HfMoN2 (P312), V substituting for Mo (site 3 of 3), 1 in 9 by r2SCAN -> a-axis lattice constant 5.116 angstrom, c 5.747 angstrom, ⟨d⟩ from the doped site to its 6 NNs 2.172 angstrom, per-atom volume change ΔV/V_0 -0.482 %
LaAg3Al (I4mm), (100) surface, 8.6 Å film by r2SCAN -> average nearest-neighbour interatomic distance 2.694 angstrom, extent of the slab's atomic coordinates along the surface normal 6.811 angstrom, minimum nearest-neighbour distance 2.501 angstrom